Computed values

At the ωB97X-D3(BJ) level, gaseous SiH3(OAc) (name: (acetato)silane) shows a largest H–Si–O bond angle of 156 deg and an angle between two Si–O bonds of 53 deg.